DFT results

Ti3MoCo2Si3 (Amm2, orthorhombic), (010) surface, 10.7 Å thick film; DFT-r2SCAN; DOS near EF (about ±0.2 eV) 0.725 states/eV per atom
Y3CuAl3Si2 (P-62m); DFT (LDA); DOS near EF (about ±0.2 eV) 0.454 states/eV per atom
Y2ScCu3 (P4/mmm), (101) surface, 15.9 Å film; DFT-r2SCAN; DOS near EF (about ±0.2 eV) 0.691 states/eV per atom
Co2Ni2InSb (P-6m2, hexagonal), (11-20) surface, 6.4 Å thick film; DFT-PBEsol (remark: not the ground state); DOS near EF (about ±0.2 eV) 1.319 states/eV per atom; spin polarisation near the Fermi level -55.18 %; largest local magnetic moment (spin contribution) 1.639 μ_B